Within LAK on r2SCAN geometries, an O atom (of a hydroxyl; neighbours In at 2.23 Å (which has 5 O), In at 2.31 Å (6 O), In at 2.34 Å (3 O); H at 0.977 Å; 0.98 Å from the defect) at interstitial H (charge -1; as a hydroxyl; nearest metals In at 2.5 Å, In at 2.5 Å, In at 2.6 Å, Zn at 2.9 Å and Ga at 3.1 Å) in non-crystalline InGaZnO4 (remark: such values missed their lab check; a learned potential made the glass; metals trap two of the electrons, and in HSE06 such forms are almost never as stable as charge +1; includes a lasting rearrangement of the glass) is found to have a ¹⁷O quadrupolar coupling constant C_Q of -5.34 MHz and an asymmetry parameter η of the electric field gradient tensor of 0.25.